First-principles data

1. Cu4Si2Te3Se3 (space group P1): revPBE0 calculated band gap 1.9 eV
2. Ca2Zn3 (space group Immm), (100) surface, 6.6 Å film: BEEF-vdW DOS near EF (about ±0.2 eV) 0.674 states/eV per atom
3. (010)-oriented CuScSrTe3 surface (space group P21/m), thickness t = 8.4 Å: PBEsol specific surface energy 0.6 J/m^2
4. (100)-oriented GaRh2V surface (space group I4/mmm), thickness t = 5.9 Å: HISS (remark: doubtful: it includes the strain energy of another functional's geometry) specific surface energy 2.1 J/m^2
5. Si4GeSn3 (space group P3m1), neutral Si vacancy (site 3 of 4), 32-atom cell: r2SCAN average displacement of first-nearest-neighbor atoms away from the defect site -0.562 Å, largest displacement of a host atom 2.035 Å
6. (110)-oriented W3V surface (space group Fm-3m), thickness t = 4.4 Å: MACE-MPA-0 (machine-learned potential) specific surface energy 3.1 J/m^2
7. BiCd2YO6 (space group R3), neutral H interstitial (H_i), 30-atom cell, chemical potentials of the pure elements: HSE06 (remark: doubtful: it includes the strain energy of another functional's geometry) defect formation energy -0.3 eV
8. In2PN (space group Pmc21): MACE-MPA-0+D3(BJ) (machine-learned potential) atomic volume 20 Å³/atom